Computed values

amorphous Si3N4 with surface densities of 4.3 NH2 and 4.3 NH per nm², benzaldehyde adsorbed, 1.16 nm² cell; r2SCAN+rVV10 (remark: one patch of a glass that a learned potential made; the slab has a lower form); minimum interatomic distance between O of the adsorbed molecule and H of the substrate surface: 2.09 angstrom; adsorbate net charge from Bader analysis: -0.05 e
amorphous SiO2 with 4.1 OH/nm², Hf(NO3)4 adsorbed on a full inhibitor layer of acetic acid (bound by AcOH + OH* → C2H3O2* + H2O; 3.4 per nm²), less one molecule per cell,, 1.45 nm² cell; r2SCAN+rVV10 (remark: one patch of a glass that a learned potential made; the slab has a lower form); minimum interatomic distance between O of the adsorbed molecule and H of the substrate surface: 2.22 angstrom; d(Hf_mol···O_inh), shortest: 2.19 angstrom; z-position of the precursor Hf relative to the top heavy atom of the undisturbed layer: 0.6 angstrom; adsorbate net charge from Bader analysis: -0.12 e